DFT results

Within r²SCAN, a Zn atom (neighbours O at 1.92, 2.03 and 2.06 Å; H at 1.66 Å; nearest metal Ga at 2.94 Å; 1.66 Å from the defect) at an O vacancy holding one H (charge +1; as H on metal; the missing O was bonded to 1 Ga and 2 Zn; nearest metals Ga at 1.7 Å, Zn at 2.0 Å, Ga at 3.0 Å, Zn at 3.1 Å and Ga at 3.7 Å) in amorphous InGaZnO4 of low density (5.53 g/cm³) (remark: not checked against measurements; a learned potential made the glass; without the cell's charged background, about 0.2 eV higher per unit of positive charge; with the core hole its sign may differ) is found to have a Zn 1s BE shift (initial state only) vs. mean Zn BE of the defect-free film of 1.12 eV and a defect-induced initial-state shift in the Zn 1s binding energy of the same atom of 0.85 eV.